First-principles data

Calculations on CdZnSSe in Pmm2 with Stillinger-Weber (force field) yield a V/N of 23.7 Å^3/atom.
Calculations on Be4CdS5 in I-4m2 with PBEsol yield a static dielectric constant ε0 of 8.3.
Calculations on Ru3Ni in P-6m2 with r2SCAN yield a room-temperature resistivity of 11.1 μΩ cm.
Calculations on SiSn in R-3m (uniaxial strain ∥ [0001]: +0.5%) with r2SCAN yield a lattice parameter a of 4.202 Å, a c of 21.30 Å, a density ρ of 4.489 g cm⁻³, a mean NN distance of 2.557 Å, a distance from silicon to the closest atom in its first coordination shell of 2.515 Å and a largest Si–ligand distance in the first coordination shell of 2.599 Å.
Calculations on HfNbN in Cmmm with HISS yield a calculated bandgap of 0.00 eV.
Calculations on fluorite-type LuH2 in Fm-3m with HISS+SOC yield a density of states N(E) averaged over approximately EF ± 0.4 eV of 0.155 states/eV per atom.
With HSE06, we obtain for Ta4WMoRu2 in Amm2 (remark: doubtful: it includes the strain energy of another functional's geometry) a ΔHf of -0.47 eV per atom.
With r2SCAN+rVV10, we obtain for TlCl2Br in Cm (pressure: 3 GPa) a V/N of 25.7 Å^3/atom.
Calculations on CrSi2-type TaGe2 with PBEsol (remark: without LO-TO splitting) yield a maximum zone-center phonon frequency (no LO-TO splitting) of 252 cm-1.
Calculations on BAl2N3 in Imm2 with r2SCAN+D3(BJ)-ATM yield a maximum zone-centre vibrational frequency of the computational cell of 884.2 cm-1.
Calculations on Ir2CuSn in Fm-3m with PET-OMat-S (machine-learned potential) yield a V/N of 15.2 Å^3/atom.
As measured, Sr3Al2O6 (Pa-3) has a band gap of 6.3 eV. Calculations on Sr3Al2O6 in I4/mmm with r2SCAN+rVV10 yield a calculated bandgap of 2.61 eV.